Ba3B2N4 (space group P212121); HSE06; calculated minimum direct energy gap: 3.75 eV
InGaSeS2 (space group P-3m1); HSE06; calculated minimum direct energy gap: 1.98 eV
rhombohedral InZn₃Cd₁₂NTe₁₅ (space group R3m); HSEsol; calculated minimum direct energy gap: 1.16 eV; density: 5.97 g/cm3; formation energy with respect to competing phases: 55 meV per atom
9R-SiC; HSE06; calculated minimum direct energy gap: 4.45 eV; density: 3.24 g/cm3; formation energy with respect to competing phases: -275 meV per atom [observed: SiC (4-layer polytype, P63mc): density = 3.21 g/cm³ (ceramic, sintered, mixed 4H/6H, powder with 0.6 wt% O); SiC (cubic, F-43m): smallest direct gap = 6.0 eV (300 K)]
rhombohedral ScLuO₃ (space group R-3); HSE06; calculated minimum direct energy gap: 6.38 eV
monoclinic RhNaP₂O₇ (space group P2₁/c); HSE06; calculated minimum direct energy gap: 3.66 eV
In2Al4O9 (space group P-3c1); HSE06; calculated minimum direct energy gap: 5.15 eV
CaMgAl2Si2N6 (space group Pc); HSE06; calculated minimum direct energy gap: 5.34 eV